{"formula": "Li3SbS4", "sg": "P-42m", "xc": "r²SCAN", "V/N [A^3/atom]": 20.9}
{"formula": "monoclinic KNa2NbO4", "sg": "Pc", "xc": "r²SCAN", "computed energy band gap [eV]": 4.46}
{"formula": "Ca3Mn2N2F4", "sg": "Immm", "xc": "r²SCAN", "highest magnetic moment on any atom [μB]": 3.47, "magnetization [T]": 0.00, "energy gain of the FM state over the most stable alternative spin configuration [meV per magnetic atom]": -690}
{"formula": "orthorhombic K2CuMnF6", "sg": "Cmc21", "case": "element: Cu", "xc": "r2SCAN+U+V (U and V by linear response)", "energy gap at the r²SCAN+U+V level [eV]": 3.38}
{"formula": "monoclinic NaLi(BF4)2", "sg": "C2/m", "xc": "PBE", "total magnetic moment per atom [μB per atom]": 0.00}
{"formula": "MnAs2O7", "sg": "C2", "xc": "r²SCAN", "formation energy [eV atom⁻¹]": -1.43}
{"formula": "orthorhombic Na2ReN3", "sg": "Cmc21", "xc": "r²SCAN", "V/N [A^3/atom]": 15.9}
{"formula": "orthorhombic NaLi5O3", "sg": "Imm2", "xc": "r²SCAN", "total magnetic moment per atom [μB per atom]": 0.00}
{"formula": "orthorhombic ordered Cs0.5Na0.5Sb", "sg": "C2221", "xc": "HSEsol", "V/N [A^3/atom]": 40.0}
{"formula": "orthorhombic LiFeSe2", "sg": "Pna21", "xc": "r2SCAN+rVV10", "computed lowest direct bandgap [eV]": 1.28}
{"formula": "MnCr4VS8", "sg": "C2/m", "xc": "r²SCAN", "calculated density [g/cc]": 3.95, "E_compound − E_competing phases [meV per atom]": 19, "cohesive energy [eV atom⁻¹]": 4.36}
{"formula": "orthorhombic Ta3W3B2P4", "sg": "Amm2", "case": "NM calculation", "xc": "PBE", "V/N [A^3/atom]": 13.8}